First-principles data

Q: What does r²SCAN+rVV10 give for an F atom (bonded to Ti) of intact adsorbed TiF4 on bare Ru(0001) (coverage 0.99 per nm²)?
A: The F–Ti bond length is 1.76 Å and the height h above the top non-H atom of the adsorbate-free slab is 3.5 Å.